DFT results

Calculations on an O atom (bonded to 1 In, 1 Ga and 1 Zn at 1.91 to 2.04 Å) in amorphous InGaZnO4 of low density (5.53 g/cm³) (defect-free, quenched sample 6) with DFT (r2SCAN) (remark: such values missed their lab check; a learned potential made the glass; the sign means little, as η is near 1) yield a ¹⁷O C_Q of 4.46 MHz and a quadrupolar asymmetry of 0.91.